Simulation summary

Ba₆SnN₂ [C2/c]
functional: r2SCAN+rVV10
average volume per atom: 37 Å3/atom

Cu₂CoSn₃S₈ [R-3m]
functional: r²SCAN
magnetic moment: 0.1 Bohr magnetons per atom

Pd₁₂CuBi₃ [P4/mmm]
functional: r²SCAN
wavelength of the dip in reflectivity: 740 nm
reflectance at the dip: 63 %

Zn4MnSe4S [Imm2]
functional: r²SCAN
Pugh's ductility index (B/G): 2.39
longitudinal speed of sound: 4.53 km s⁻¹
speed of sound (transverse waves): 2.35 km s⁻¹
average sound velocity: 2.63 km s⁻¹
Debye characteristic temperature: 277 K
amorphous limit of the lattice thermal conductivity: 0.64 W m⁻¹ K⁻¹

molybdenum dioxydibromide [Cc]
functional: r2SCAN+rVV10
electron effective mass m_e* along the c direction: 0.46 m0
effective electron mass in the b direction: 1.6 m0

Sc₂Ga₃ [Fdd2]
functional: r²SCAN
V_zz(Sc): -0.55 ×10²¹ V/m²
EFG asymmetry parameter η at the Sc site: 0.18
modulus of the scandium nuclear quadrupole coupling e²Qq/h: 2.93 MHz
highest zero-field quadrupole resonance frequency of the Sc nuclei: 0.626 MHz

ZrTi2O6 [P1]
functional: r²SCAN
elastic modulus c11: 339 GPa
elastic modulus c12: 162 GPa
elastic modulus c13: 177 GPa
elastic modulus c22: 220 GPa
elastic modulus c23: 78.5 GPa
elastic modulus c33: 328 GPa

Sc₄RhAl [F-43m]
functional: r²SCAN
avg. Bader vol. (Sc): 14.8 Å³
avg. Bader vol. (Rh): 33.8 Å³
avg. Bader vol. (Al): 30.4 Å³

Sc8MgZr2 [C2/m]
functional: r²SCAN
bulk resistivity times mean free path along the axis where the product is largest: 50.4 ×10⁻¹⁶ Ω m²

Zr₂Ag₃Au₂ [Cmmm]
functional: r²SCAN
ε″ (interband, 3 eV): 8.8
ε″ (interband, 5 eV): 8.0

C₁₂H₁₈Br₂ [P2₁/c]
functional: r2SCAN+rVV10
average volume per atom: 9 Å3/atom

Ca₅In₄Ge [P4/mmm]
functional: r²SCAN
bulk resistivity times mean free path along the axis where the product is largest: 19.7 ×10⁻¹⁶ Ω m²

SrLaPt₈B₂ [P6/mmm]
functional: r²SCAN
bulk modulus K: 185 GPa

C₆H₁₆I₂N₂Pt [C2/c]
functional: r2SCAN+rVV10 shifted to the HSE06 gap
n_∞: 1.86
electronic part of the relative permittivity (ε_el): 3.47
refractive index n (λ = 589 nm): 1.92
birefringence Δn at long wavelengths: 0.179
birefringence at a wavelength of 589 nm: 0.219
Abbe number: 21

CaNi₂Sb₂ [P4/nmm]
functional: r²SCAN
V_zz(Ca): 0.59 ×10²¹ V/m²
EFG asymmetry parameter η at the Ca site: 0.00
modulus of the calcium nuclear quadrupole coupling e²Qq/h: 0.581 MHz
highest zero-field quadrupole resonance frequency of the Ca nuclei: 0.125 MHz

CoAl₂ [P4/mmm]
functional: r²SCAN
⟨q_Bader⟩(Co): -3.32 e
⟨q_Bader⟩(Al): 1.66 e